Relaxed structures from a DFT study of interstitial H in ZrSiO4 (I41/amd)

They can include metastable forms, forms that only their symmetry keeps from distorting, and reference structures, such as a clean host or a free molecule. Many lattices were held, and may come from another functional. Learned potentials proposed many of the starting structures, and made any amorphous part.

A supercell with the defect (1 H, 64 O, 16 Si and 16 Zr atoms, charge +1), relaxed in r2SCAN:
97
Lattice="6.6228 6.6228 5.988 -6.6228 -6.6228 5.988 6.6228 -6.6228 -5.988" pbc="T T T"
O 6.641 -6.184 -4.807
Si 6.618 -4.962 -3.741
O 5.401 -4.975 -2.669
O 7.841 -4.947 -2.666
Zr 3.305 -4.956 -2.257
O 3.309 -9.491 -1.829
O 3.301 -7.051 -1.824
O 3.327 -2.868 -1.833
O 10.253 -2.883 -1.69
O 6.611 -2.877 -1.166
Si 3.311 -8.273 -0.762
Si 3.309 -1.655 -0.755
Zr 6.611 -4.965 -0.742
Si 9.949 -1.54 -0.684
O 4.526 -4.966 -0.332
O 2.088 -4.939 -0.334
O 2.098 -8.276 0.321
O 4.53 -8.272 0.31
O 2.078 -1.691 0.304
O 4.518 -1.653 0.329
O 8.703 -1.683 0.301
O 11.159 -1.533 0.368
Zr -0.001 -8.288 0.749
Si 3.308 -4.954 0.734
Zr 6.603 -1.655 0.749
Zr 0.007 -1.643 0.768
O -0.01 -10.369 1.173
O 0.027 -6.195 1.18
O 6.637 -6.184 1.17
O -0.015 -3.751 1.158
O 6.614 -3.748 1.174
O 6.616 0.438 1.176
O 3.3 -6.179 1.798
O 3.315 -3.75 1.82
O 3.286 0.427 1.815
O 9.899 0.443 1.828
Zr 3.321 -8.239 2.174
Si -0.001 -4.964 2.244
Si 6.623 -4.967 2.247
Zr 3.31 -1.682 2.23
Si 6.605 1.659 2.247
Zr 9.932 -1.65 2.271
O -1.19 -8.266 2.661
O 1.27 -8.338 2.71
O -1.215 -1.655 2.683
O 1.223 -1.664 2.668
O 5.394 -1.655 2.673
O 7.835 -1.659 2.662
O -1.22 -4.969 3.319
O 1.22 -4.956 3.314
O 5.4 -4.983 3.317
O 7.842 -4.957 3.32
O 5.375 1.647 3.316
O 7.819 1.673 3.329
Si 0.017 -8.283 3.748
Zr -3.312 -4.964 3.746
Zr 3.306 -4.957 3.74
Si 0.008 -1.658 3.748
Si 6.619 -1.662 3.738
Zr 3.281 1.527 3.738
O 3.274 -7.073 4.135
O -3.31 -7.053 4.171
O 3.316 -2.894 4.169
O 3.301 -0.479 4.161
H 4.614 3.613 4.378
O 0.009 -7.06 4.816
O 0.008 -2.873 4.823
O 6.619 -2.875 4.816
O 0.02 -0.435 4.816
O 6.624 -0.444 4.815
O 6.448 3.752 4.783
Zr -0.007 -4.967 5.242
Zr 6.625 -4.963 5.241
Zr 6.63 1.627 5.243
Si 3.315 -1.69 5.251
O 2.105 1.671 5.644
O -2.098 -4.951 5.678
O 2.089 -4.969 5.661
O 4.524 -4.992 5.664
O -4.532 -4.941 5.674
O 4.532 1.602 5.66
O 2.1 -1.666 6.319
O 4.538 -1.658 6.312
Si 3.304 -4.965 6.738
Zr 0.015 -1.655 6.73
Si 3.314 1.654 6.737
Si -3.318 -4.947 6.751
O -0.016 -3.742 7.168
O 3.317 -3.743 7.806
O 3.296 0.44 7.813
O 3.331 2.887 7.792
O -3.314 -3.746 7.858
Zr 3.325 -1.65 8.24
O -1.225 -1.61 8.645
O 1.225 -1.673 8.667
Si 0.001 -1.629 9.719
O 0.031 -0.435 10.811

A supercell with the defect (1 H, 64 O, 16 Si and 16 Zr atoms, charge +1), relaxed in HSE06:
97
Lattice="6.6228 6.6228 5.988 -6.6228 -6.6228 5.988 6.6228 -6.6228 -5.988" pbc="T T T"
O 6.638 -6.181 -4.812
Si 6.619 -4.963 -3.74
O 5.405 -4.972 -2.665
O 7.839 -4.954 -2.662
Zr 3.305 -4.954 -2.26
O 3.309 -9.488 -1.833
O 3.303 -7.055 -1.83
O 3.322 -2.864 -1.838
O 10.25 -2.88 -1.687
O 6.618 -2.873 -1.162
Si 3.311 -8.272 -0.763
Si 3.308 -1.654 -0.756
Zr 6.61 -4.965 -0.741
Si 9.95 -1.538 -0.681
O 4.523 -4.963 -0.338
O 2.091 -4.944 -0.339
O 2.101 -8.272 0.323
O 4.526 -8.271 0.315
O 2.082 -1.687 0.309
O 4.515 -1.656 0.33
O 8.708 -1.674 0.31
O 11.158 -1.536 0.375
Zr -0.003 -8.289 0.748
Si 3.308 -4.954 0.732
Zr 6.603 -1.655 0.749
Zr 0.008 -1.642 0.771
O -0.006 -10.373 1.169
O 0.024 -6.192 1.175
O 6.633 -6.182 1.166
O -0.011 -3.755 1.155
O 6.615 -3.752 1.169
O 6.613 0.44 1.172
O 3.302 -6.175 1.802
O 3.312 -3.753 1.821
O 3.289 0.43 1.819
O 9.903 0.447 1.833
Zr 3.321 -8.234 2.17
Si -0.001 -4.965 2.244
Si 6.623 -4.967 2.247
Zr 3.311 -1.684 2.226
Si 6.604 1.658 2.247
Zr 9.932 -1.649 2.275
O -1.187 -8.269 2.657
O 1.267 -8.331 2.704
O -1.209 -1.656 2.68
O 1.222 -1.662 2.664
O 5.397 -1.658 2.667
O 7.832 -1.658 2.659
O -1.217 -4.968 3.323
O 1.217 -4.958 3.318
O 5.403 -4.98 3.321
O 7.839 -4.958 3.325
O 5.378 1.647 3.321
O 7.815 1.67 3.332
Si 0.019 -8.283 3.747
Zr -3.312 -4.965 3.746
Zr 3.306 -4.955 3.741
Si 0.01 -1.658 3.749
Si 6.619 -1.662 3.738
Zr 3.281 1.521 3.738
O 3.278 -7.075 4.133
O -3.309 -7.056 4.165
O 3.316 -2.892 4.164
O 3.304 -0.483 4.157
H 4.607 3.616 4.383
O 0.007 -7.064 4.82
O 0.01 -2.87 4.828
O 6.619 -2.872 4.82
O 0.02 -0.439 4.821
O 6.621 -0.447 4.819
O 6.453 3.754 4.787
Zr -0.008 -4.967 5.242
Zr 6.625 -4.964 5.241
Zr 6.63 1.624 5.244
Si 3.316 -1.691 5.25
O 2.108 1.666 5.64
O -2.102 -4.95 5.674
O 2.092 -4.97 5.657
O 4.521 -4.988 5.659
O -4.529 -4.943 5.669
O 4.529 1.605 5.657
O 2.104 -1.666 6.323
O 4.534 -1.661 6.316
Si 3.304 -4.964 6.738
Zr 0.017 -1.656 6.729
Si 3.314 1.655 6.737
Si -3.318 -4.946 6.752
O -0.015 -3.746 7.163
O 3.315 -3.745 7.81
O 3.298 0.444 7.817
O 3.328 2.884 7.797
O -3.317 -3.748 7.862
Zr 3.325 -1.649 8.24
O -1.223 -1.615 8.641
O 1.22 -1.67 8.661
Si -0.001 -1.63 9.719
O 0.028 -0.438 10.813

A supercell with the defect (1 H, 64 O, 16 Si and 16 Zr atoms, charge +1), relaxed in PBEsol:
97
Lattice="6.6228 6.6228 5.988 -6.6228 -6.6228 5.988 6.6228 -6.6228 -5.988" pbc="T T T"
O 6.642 -6.186 -4.816
Si 6.619 -4.961 -3.739
O 5.399 -4.976 -2.658
O 7.845 -4.942 -2.654
Zr 3.306 -4.957 -2.258
O 3.307 -9.494 -1.841
O 3.297 -7.048 -1.835
O 3.329 -2.871 -1.844
O 10.291 -2.886 -1.694
O 6.608 -2.878 -1.154
Si 3.309 -8.274 -0.763
Si 3.306 -1.656 -0.755
Zr 6.613 -4.964 -0.742
Si 9.95 -1.545 -0.687
O 4.528 -4.967 -0.344
O 2.083 -4.936 -0.346
O 2.095 -8.278 0.333
O 4.533 -8.272 0.319
O 2.069 -1.699 0.311
O 4.517 -1.651 0.34
O 8.7 -1.691 0.311
O 11.159 -1.521 0.384
Zr 0.001 -8.288 0.75
Si 3.307 -4.954 0.734
Zr 6.602 -1.655 0.748
Zr 0.001 -1.642 0.771
O -0.018 -3.748 1.141
O -0.011 -10.367 1.161
O 0.028 -6.197 1.169
O 6.643 -6.186 1.157
O 6.612 -3.745 1.163
O 6.621 0.435 1.163
O 3.296 -6.182 1.809
O 3.316 -3.747 1.831
O 3.283 0.425 1.826
O 9.894 0.441 1.841
Zr 3.325 -8.242 2.177
Si -0.002 -4.962 2.242
Si 6.623 -4.967 2.247
Zr 3.308 -1.679 2.231
Si 6.606 1.657 2.246
Zr 9.929 -1.65 2.27
O -1.194 -8.264 2.65
O 7.836 -1.66 2.649
O 1.273 -8.342 2.698
O -1.219 -1.655 2.673
O 1.224 -1.664 2.655
O 5.39 -1.654 2.661
O -1.223 -4.967 3.329
O 1.222 -4.953 3.324
O 5.397 -4.988 3.328
O 7.844 -4.956 3.333
O 5.374 1.634 3.325
O 7.82 1.679 3.341
Si 0.017 -8.282 3.747
Zr -3.312 -4.965 3.747
Zr 3.306 -4.959 3.739
Si 0.007 -1.657 3.749
Si 6.618 -1.664 3.737
Zr 3.286 1.536 3.742
O 3.267 -7.074 4.121
O 3.299 -0.475 4.15
O -3.312 -7.051 4.16
O 3.316 -2.895 4.157
H 4.68 3.621 4.409
O 0.008 -7.057 4.826
O 0.009 -2.875 4.834
O 6.617 -2.879 4.827
O 0.021 -0.431 4.827
O 6.626 -0.443 4.826
O 6.392 3.747 4.78
Zr -0.007 -4.966 5.24
Zr 6.624 -4.964 5.242
Zr 6.628 1.621 5.24
Si 3.316 -1.688 5.251
O 2.086 -4.968 5.648
O 2.104 1.678 5.633
O -2.096 -4.951 5.667
O 4.527 -4.996 5.652
O -4.535 -4.939 5.663
O 4.536 1.591 5.652
O 2.098 -1.666 6.332
O 4.541 -1.656 6.323
Si 3.304 -4.966 6.737
Zr 0.014 -1.654 6.728
Si 3.314 1.653 6.738
Si -3.318 -4.947 6.752
O -0.02 -3.739 7.157
O 3.32 -3.741 7.816
O 3.291 0.437 7.826
O 3.334 2.889 7.804
O -3.312 -3.744 7.872
Zr 3.326 -1.651 8.24
O -1.225 -1.591 8.623
O 1.228 -1.682 8.659
Si -0.005 -1.626 9.715
O 0.036 -0.437 10.825

A supercell with the defect (1 H, 64 O, 16 Si and 16 Zr atoms, charge +1), relaxed in RPBE:
97
Lattice="6.6228 6.6228 5.988 -6.6228 -6.6228 5.988 6.6228 -6.6228 -5.988" pbc="T T T"
O 6.649 -6.191 -4.807
Si 6.617 -4.961 -3.74
O 5.393 -4.982 -2.668
O 7.847 -4.934 -2.663
Zr 3.304 -4.955 -2.259
O 3.312 -9.497 -1.831
O 3.294 -7.043 -1.825
O 3.336 -2.873 -1.836
O 10.277 -2.89 -1.685
O 6.599 -2.883 -1.163
Si 3.311 -8.273 -0.762
Si 3.307 -1.655 -0.756
Zr 6.611 -4.964 -0.741
Si 9.947 -1.541 -0.685
O 4.532 -4.972 -0.334
O 2.08 -4.928 -0.337
O 2.092 -8.281 0.324
O 4.539 -8.269 0.31
O 2.067 -1.703 0.302
O 8.694 -1.699 0.3
O 4.521 -1.646 0.331
O 11.162 -1.512 0.374
Zr 0.002 -8.289 0.749
Si 3.306 -4.953 0.733
Zr 6.6 -1.655 0.748
Zr 0.004 -1.644 0.771
O -0.017 -10.364 1.17
O 0.036 -6.203 1.179
O 6.648 -6.19 1.166
O -0.025 -3.745 1.152
O 6.607 -3.741 1.173
O 6.624 0.431 1.172
O 3.291 -6.185 1.799
O 3.321 -3.744 1.822
O 3.277 0.421 1.815
O 9.885 0.438 1.832
Zr 3.324 -8.24 2.176
Si -0.002 -4.964 2.243
Si 6.624 -4.968 2.248
Zr 3.308 -1.68 2.229
Si 6.604 1.657 2.246
Zr 9.93 -1.649 2.271
O 1.279 -8.352 2.711
O -1.195 -8.259 2.658
O -1.223 -1.652 2.683
O 1.229 -1.67 2.664
O 7.841 -1.664 2.658
O 5.386 -1.65 2.671
O -1.227 -4.973 3.32
O 5.393 -4.993 3.319
O 7.849 -4.951 3.323
O 1.226 -4.948 3.315
O 5.368 1.63 3.316
O 7.823 1.683 3.331
Si 0.018 -8.284 3.747
Zr -3.313 -4.963 3.747
Zr 3.306 -4.958 3.739
Si 0.008 -1.657 3.749
Si 6.619 -1.664 3.737
Zr 3.28 1.532 3.741
O 3.262 -7.069 4.128
O -3.314 -7.045 4.17
O 3.323 -2.9 4.167
O 3.292 -0.473 4.158
H 4.65 3.622 4.4
O 0.013 -7.053 4.816
O 0.007 -2.879 4.825
O 6.614 -2.884 4.817
O 0.028 -0.427 4.817
O 6.633 -0.44 4.817
O 6.416 3.744 4.779
Zr -0.008 -4.967 5.241
Zr 6.624 -4.965 5.242
Zr 6.628 1.622 5.241
Si 3.317 -1.689 5.251
O 2.099 1.686 5.641
O -2.092 -4.953 5.678
O 2.082 -4.964 5.657
O 4.531 -5.001 5.661
O -4.538 -4.933 5.672
O 4.539 1.582 5.661
O 2.096 -1.67 6.323
O 4.546 -1.651 6.313
Si 3.303 -4.965 6.736
Zr 0.017 -1.655 6.729
Si 3.313 1.654 6.738
Si -3.318 -4.945 6.753
O -0.024 -3.735 7.167
O 3.324 -3.736 7.806
O 3.284 0.434 7.817
O 3.342 2.895 7.793
O -3.309 -3.74 7.865
Zr 3.328 -1.649 8.24
O -1.227 -1.59 8.637
O 1.234 -1.686 8.668
Si 0 -1.629 9.718
O 0.042 -0.431 10.815
